When an isolated sheet of NbWSe₄ (Cm) (1 layer) is calculated with LDA, the mean density of states in a window of roughly ±0.2 eV centred on E_F is 0.607 states/eV per atom.
We ran r²SCAN+rVV10 on the (10-10) surface of MoAl5 (P6322) (12.8 Å film) (remark: doubtful: it includes the strain energy of another functional's geometry) and found that its surface formation energy is 2.26 J m⁻².
We ran GGA-PBE on a (112̄0)-oriented surface of alpha-bismuth (13.7 Å film) and found that its mean density of states in a window of roughly ±0.2 eV centred on E_F is 0.284 states/eV per atom.
When Li2TaNbN4 (C2/m) is calculated with MACE-MPA-0 (machine-learned potential), the bulk modulus B is 136 GPa.